First-principles data

r2SCAN+rVV10 gives a 5-layer stack of GaS in AbbA BccB CaaC AbbA BccB stacking (atomic planes listed from the bottom, A/B/C for anions and a/b/c for cations) (remark: not checked against measurements) an Ev(Γ) vs. top-surface vacuum level of -5.939 eV, a contribution of layer 1 from the bottom to the valence band maximum of 7 %, a contribution of layer 2 from the bottom to the valence band maximum of 23 %, a contribution of layer 3 from the bottom to the valence band maximum of 34 %, a contribution of layer 4 from the bottom to the valence band maximum of 27 % and a contribution of layer 5 from the bottom to the valence band maximum of 9 %. rev-vdW-DF2 predicts that the surface reaction CH₃N(CH)CH₃(ads) + O(ads) → CH₃N(C)CH₃(ads) + OH(ads) on Ru(0001) (remark: not checked against measurements) has a reaction energy with each species adsorbed separately of 0.07 eV. r2SCAN+rVV10 gives H2O adsorbed on a full inhibitor layer of acetylacetone (enol) (bound by Hacac + OH* → C5H7O2* + H2O; 3.0 per nm²) on hydroxylated monoclinic ZrO₂ (-111) surface with a bridging OH density of 4.5 nm⁻² (cell footprint 1.33 nm²) a closest O···Zr contact, O of the molecule to Zr of the surface of 2.36 Å, a closest H···O contact, H of the molecule to O of the surface of 1.82 Å and a Q_Bader(adsorbate) of 0.01 e. ωB97M-V//ωB97X-D3(BJ) predicts that the H-loss channel forming H₂CS⁻ in DEA to gaseous CH₂SH (parent molecule: sulfanylmethyl radical) (remark: not checked against measurements) has an Eth (thermochemical, 0 K) of 1.36 eV. r2SCAN predicts that an In atom (with a share of the trapped electrons; neighbours O at 2.16, 2.19, 2.22, 2.25 and 2.43 Å; nearest metal In at 3.01 Å; 2.09 Å from the defect) at an O vacancy (charge 0; the missing O was bonded to 3 In; nearest metals In at 1.4 Å, In at 2.1 Å, In at 2.2 Å, In at 3.2 Å and In at 3.6 Å) in amorphous In-Ga-Zn-O (In:Ga:Zn = 10:1:1) (remark: a learned potential made the glass) has an additional s electron count in the atom's sphere compared with its defect-free value of 0.05. harmonic transition-state theory on rev-vdW-DF2 gives bond scission in CH₃CH₂CH₂* yielding CH₃CH₂CH* + H* on hexagonal MoSi₂(10-11) terminated by Si atoms (remark: this method missed its lab check on barriers) a log10(kf/s⁻¹) at 200 °C of 5.9, a log10(kf/s⁻¹) at 300 °C of 7.1, a log10(kf/s⁻¹) at 400 °C of 7.9 and a log10 of the reverse rate constant in s⁻¹ at 300 °C, per site at unit coverages of 5.6. LAK on r2SCAN geometries predicts that a Zn atom (neighbours O at 1.90, 2.13, 2.15 and 2.41 Å; nearest metal Ga at 2.72 Å; 1.62 Å from the defect) at an O vacancy (charge +1; the missing O was bonded to 1 Ga and 2 Zn; nearest metals Zn at 1.6 Å, Ga at 1.8 Å, Zn at 2.4 Å, Zn at 2.6 Å and Ga at 2.8 Å) in amorphous In-Ga-Zn-O (In:Ga:Zn = 1:3:6) (remark: a learned potential made the glass; this form is never the stable one in HSE06) has an atomic s spin population ρs in the PAW sphere of 0.045 electrons, a p-projected spin density integrated over the atomic PAW sphere of 0.040 electrons and a d-orbital spin population in the atom's PAW sphere of 0.012 electrons. harmonic transition-state theory on rev-vdW-DF2 predicts that the reaction Rh(MeCp)* → Rh* + (MeCp)* on Rh(211) (remark: this method missed its lab check on barriers) has a log10(kf/s⁻¹) at 200 °C of 7.5, a log10(kf/s⁻¹) at 300 °C of 8.3, a log10(kf/s⁻¹) at 400 °C of 8.9 and a log10 of the reverse rate constant in s⁻¹ at 300 °C, per site at unit coverages of 9.2. r2SCAN-D4//ωB97X-D3(BJ) gives the LiI-loss channel in gas-phase electron ionization of (LiI)2 yielding LiI⁺ and 2 electrons (remark: not checked against measurements) an Eth (thermochemical, 0 K) of 10.09 eV. r2SCAN+rVV10 predicts that a free-standing (100) film of 8 cation layers cut from tetragonal (P42/nmc) Hf0.5Zr0.5O2 (indexed on a 3.6 × 3.6 × 5.2 Å cell, Hf and Zr in alternate planes, with 1 H2O taken up on each face per 37 Å² cell) (remark: not checked against measurements; it may have no barrier to the lower form; sensitive to the arrangement of H; only metastable; the k-mesh can miss a band edge) has a higher of the two faces' vacuum levels minus the valence band edge energy of 7.63 eV, an ionisation potential referenced to the lower of the two faces' vacuum levels of 6.59 eV, an EA (higher-vacuum-level surface) of 3.20 eV, an electron affinity of the surface with the lower vacuum level of 2.15 eV and a computed band gap (counting any surface states) of 4.4 eV. PBEsol gives perovskite SrTiO3 ((001) film clamped to the lattice of BaSnO3, space group Ima2, pseudocubic axes a ≤ b) (remark: the same calculation in r2SCAN+rVV10 missed its lab check; the cell is polar, so this may be a frozen ferroelectric's response; r2SCAN+rVV10 missed a lab check of how strain shifts anatase's soft mode; omits the quantum motion that keeps real SrTiO3 non-polar) a soft-mode frequency along the a axis of 83 cm⁻¹, a soft-mode frequency (E ∥ b) of 83 cm⁻¹, a soft phonon frequency for polarization along c of 58 cm⁻¹, a proportion of the ionic dielectric response along a arising from the soft phonon of 0.28, a proportion of the ionic dielectric response along b arising from the soft phonon of 0.27 and a soft-mode fraction of the ionic dielectric constant along c of 0.19. scalar-relativistic Hartree-Fock gives a free pair of neutral phosphorus and zirconium atoms (lowest-energy electronic solution found, head-on encounter, energy as ECM) (remark: not checked against measurements) a r_min(E = 1 eV) of 1.873 Å, a r_min(E = 3 eV) of 1.781 Å, a r_min(E = 10 eV) of 1.575 Å, a r_min(E = 30 eV) of 1.324 Å, a r_min(E = 100 eV) of 1.039 Å and a r_min(E = 300 eV) of 0.776 Å. PBEsol predicts that CaCu (#11) (r2SCAN-relaxed structure, b < a < c) has a resistivity × mean free path (constant MFP, based on direction-averaged conductivity) of 18.5 ×10⁻¹⁶ Ω m². r2SCAN+rVV10 predicts that one W atom on free-standing graphene with a hexavacancy (one ring removed) (adsorption geometry, 66-atom sheet under periodic boundary conditions) has an adatom-side work function of 4.89 eV. LAK + Boltzmann transport with a constant relaxation time gives NaGe6As6 (C2/m) (r2SCAN structure, axes b < c < a) (remark: the same calculation in r2SCAN missed its lab check on Hall coefficients for a constant mean free path; a component's sign depends on the scattering that is assumed; so anisotropic that a polycrystal's value can lie far from the mean) an orientation-averaged normal Hall coefficient at 295 K (low field, negative for n-type conduction) of -7.76 ×10⁻¹⁰ m³/C. r2SCAN+rVV10 predicts that bis(ethylcyclopentadienyl)ruthenium adsorbed on a full inhibitor layer of benzotriazole (bound by benzotriazole → C6H4N3* + ½ H2; 4.7 per nm²), less one molecule per cell, on Cu(111) (clean surface) (cell footprint 1.48 nm²) has a shortest distance from the molecule's Ru to an inhibitor's H of 3.04 Å, a vertical distance of the precursor's Ru above the undisturbed layer's highest heavy atom of 2.7 Å and a Q_Bader(adsorbate) of 0.01 e. ωB97X-D3(BJ) predicts that gaseous FeI2(CO)4⁺ (doublet, rearranged, cation of: tetracarbonyldiiodoiron) has a ZPVE of 0.997 eV. PBEsol gives rutile TiO2 ((111) film at +3% biaxial strain, space group Cc, the ideal rutile cell's axes a ≤ b) (remark: the same calculation in r2SCAN+rVV10 missed its lab check; functionals disagree on how polar it is; the cell is polar, so this may be a frozen ferroelectric's response; r2SCAN+rVV10 missed a lab check of how strain shifts anatase's soft mode; undoped rutile TiO2 comes out much too soft) a soft-mode frequency along the a axis of 105 cm⁻¹, a soft-mode frequency (E ∥ b) of 105 cm⁻¹, a soft phonon frequency for polarization along c of 78 cm⁻¹, a proportion of the ionic dielectric response along a arising from the soft phonon of 0.20, a proportion of the ionic dielectric response along b arising from the soft phonon of 0.20 and a soft-mode fraction of the ionic dielectric constant along c of 0.52. rev-vdW-DF2//r2SCAN+rVV10 predicts that the etch step *ReCl4 + *Cl → ReCl5(g) (the Re is an adatom, and takes Cl from the terrace) on Re(0001) with a terrace Cl density of 5.7 per nm² (simulation cell with a 1.05 nm² cross-section parallel to the surface) (remark: not checked against measurements; the open-shell product is less sure) has a ΔE_rxn including desorption of the products of 4.24 eV. scalar-relativistic ωB97M-V gives a free pair of neutral hafnium and osmium atoms (lowest potential curve found, separated-atom asymptote set to zero) (remark: not checked against measurements; lacks spin-orbit coupling, which matters here) a potential energy of interaction with the atoms 1.8 Å apart of -1.237 eV and a potential energy of interaction with the atoms 2 Å apart of -3.299 eV. PBEsol gives IrAl (CsCl prototype), Σ5 (310)[001] symmetric tilt grain boundary, interstitial F (A = 0.85 nm² per solute) (remark: not checked against measurements) a ground-state-site segregation energy from an interstitial site in bulk IrAl (negative if energetically favourable) of -3.87 eV. r2SCAN predicts that a Si atom (bonded to 4 O at 1.61 to 1.62 Å; 5.3 Å into the amorphous SiO2 from the electrode's outer plane) in a stack of amorphous SiO₂ capacitor with Mo(110) electrodes and 1.8 excess O atoms per nm² (remark: one small model of the interface; the stack has a lower, rebuilt form) has a ground-state QTAIM charge of Si of 3.36 e and a number of extra electrons on the core-ionised atom in bands within approximately 1 eV of the Fermi level of 0.00. optB88-vdW//r2SCAN+rVV10 predicts that the reaction O-H* + Mo(NtBu)2(NMe2)2 → O-Mo(NtBu)(NHtBu)(NMe2)2* (Mo(NtBu)2(NMe2)2 = bis(tert-butylimido)bis(dimethylamido)molybdenum) on model SiOCH: methylated a-SiO₂, 2.8 Si-CH₃ nm⁻², 1.4 OH nm⁻² (cell footprint 1.45 nm²) (remark: not checked against measurements; one patch of a glass that a learned potential made; the slab may have a lower form) has an energy of the adsorbed products relative to the separated reactants of -1.56 eV. r2SCAN+rVV10 gives Pca2₁ HfO₂ with 3.12% Ca on cation sites, compensated by vacancies on 1.56% of O sites (0% biaxial strain relative to the polar phase's (001) plane, lowest-energy orientation for this phase, one Hf₃₁CaO₆₃ SQS cell) a Bader charge of Ca (average) of 1.58 e, a Bader charge of Hf (average) of 2.73 e and a Bader charge of O (average) of -1.37 e.